Computed values

low-density amorphous InGaZnO<sub>4</sub> (4.75 g/cm³), O atom (bonded to 1 Ga and 2 Zn; 3.13 Å from the defect) at an O vacancy holding two H (charge 0; as two H on metals; the missing O was bonded to 1 In, 1 Ga and 1 Zn; nearest metals Ga at 2.0 Å, Zn at 2.2 Å, In at 2.2 Å, Ga at 3.0 Å and Zn at 3.7 Å)
functional: r2SCAN meta-GGA
remark: not checked against measurements; a learned potential made the glass; with the core hole its sign may differ
O 1s binding energy shift without final-state effects, relative to the O average in the defect-free film: 0.00 eV
initial-state chemical shift of the O 1s XPS binding energy from the same atom's defect-free value: 0.17 eV